Calculated properties

Task: estimate the r2SCAN meta-GGA result for cubic NNb₃Zn₃ (Fd-3m, cubic).
Answer: heat of formation -0.6 eV atom⁻¹

Q: What does r2SCAN meta-GGA give for orthorhombic Ni₆Si₅Y₃ (Immm, orthorhombic)?
A: The heat of formation is -0.7 eV atom⁻¹.

Task: estimate the r²SCAN+U result for Sc2V2O7 (C2/m).
Answer: heat of formation -3.1 eV atom⁻¹

Task: estimate the r²SCAN+rVV10 result for orthorhombic Bi₂In₃S₇ (Cmc2₁, orthorhombic).
Answer: heat of formation -0.5 eV atom⁻¹

Q: What does DFT (PBEsol) give for LaCuO3 (R-3c)?
A: The heat of formation is -2.1 eV atom⁻¹.

Q: What does r2SCAN meta-GGA give for orthorhombic N₂WZr (Pnma, orthorhombic)?
A: The heat of formation is -1.2 eV atom⁻¹.

Q: What does r²SCAN+rVV10 give for orthorhombic O₇STe₂ (Pmn2₁, orthorhombic)?
A: The heat of formation is -1.3 eV atom⁻¹.

Task: estimate the r2SCAN meta-GGA result for monoclinic Cd₂Se₃Zn (Cc, monoclinic).
Answer: heat of formation -0.8 eV atom⁻¹

Q: What does r2SCAN meta-GGA give for Ti3W13 (Pm-3m)?
A: The heat of formation is -0.1 eV atom⁻¹.

Task: estimate the r2SCAN meta-GGA result for tetragonal BPSi₂ (I-42d, tetragonal).
Answer: heat of formation -0.2 eV atom⁻¹

Q: What does r2SCAN meta-GGA give for hexagonal MgRh₆Si₄ (P-6m2, hexagonal)?
A: The heat of formation is -0.8 eV atom⁻¹.

Task: estimate the r2SCAN meta-GGA result for cubic Gd₃Sn (Pm-3m, cubic).
Answer: heat of formation -0.5 eV atom⁻¹

Task: estimate the r²SCAN+rVV10 result for hexagonal Cd₂InPt (P6₃/mmc, hexagonal).
Answer: heat of formation -0.4 eV atom⁻¹

Task: estimate the HSEsol result for hexagonal AuNaTe (P6₃/mmc, hexagonal).
Answer: heat of formation -0.6 eV atom⁻¹

Q: What does r2SCAN meta-GGA give for orthorhombic CeOSi (Cmcm, orthorhombic)?
A: The heat of formation is -2.2 eV atom⁻¹.

Q: What does r2SCAN meta-GGA give for trigonal Ba₅Cr₅O₁₄ (P-3m1, trigonal)?
A: The heat of formation is -2.7 eV atom⁻¹.

Q: What does r2SCAN meta-GGA give for Ca16CoSi7O32 (P1)?
A: The heat of formation is -3.2 eV atom⁻¹.

Task: estimate the r2SCAN meta-GGA result for monoclinic CrGaO₃ (C2/c, monoclinic).
Answer: heat of formation -2.3 eV atom⁻¹

Task: estimate the r2SCAN meta-GGA result for cubic Bi₃LuO₆ (Ia-3, cubic).
Answer: heat of formation -1.8 eV atom⁻¹

Task: estimate the r2SCAN meta-GGA result for orthorhombic AlInO₄Zn (Cmcm, orthorhombic).
Answer: heat of formation -2.3 eV atom⁻¹

Task: estimate the r2SCAN meta-GGA result for orthorhombic Ba₂N₂Ni₃ (Aea2, orthorhombic).
Answer: heat of formation -0.5 eV atom⁻¹

Task: estimate the r2SCAN meta-GGA result for Hf3MnFe8 (R3m).
Answer: heat of formation -0.2 eV atom⁻¹

Q: What does r2SCAN meta-GGA give for tetragonal MnPt₂Ta (I4/mmm, tetragonal)?
A: The heat of formation is -0.7 eV atom⁻¹.

Task: estimate the r²SCAN+rVV10 result for tetragonal AlCd₂CuTe₄ (I-42m, tetragonal).
Answer: heat of formation -0.4 eV atom⁻¹

Q: What does r²SCANh give for cubic AgIn₁₆O₃₂Zn₇ (P-43m, cubic)?
A: The heat of formation is -1.7 eV atom⁻¹.

Q: What does r2SCAN meta-GGA give for orthorhombic CuScZn (Amm2, orthorhombic)?
A: The heat of formation is -0.3 eV atom⁻¹.

Q: What does r2SCAN meta-GGA give for trigonal AlCuNi (P3m1, trigonal)?
A: The heat of formation is -0.4 eV atom⁻¹.

Task: estimate the r²SCAN+U result for Ba7SnW16O48 (Cm).
Answer: heat of formation -2.4 eV atom⁻¹

Q: What does r2SCAN meta-GGA give for triclinic Ba₁₈CdO₅₄Sr₃₅ (P1, triclinic)?
A: The heat of formation is -2.8 eV atom⁻¹.

Q: What does r2SCAN meta-GGA give for Cu3Cd2O5 (Cmmm)?
A: The heat of formation is -0.9 eV atom⁻¹.

Task: estimate the r2SCAN meta-GGA result for orthorhombic Ca₂Ga₅Ni₃ (Ibam, orthorhombic).
Answer: heat of formation -0.5 eV atom⁻¹

Q: What does HSEsol give for Ag16In8Al8PoSe31 (P1)?
A: The heat of formation is -0.6 eV atom⁻¹.